Calculations on Tl2Co2B2O7 (No. 163) with PBE+U yield a formation energy of -1.82 eV per atom.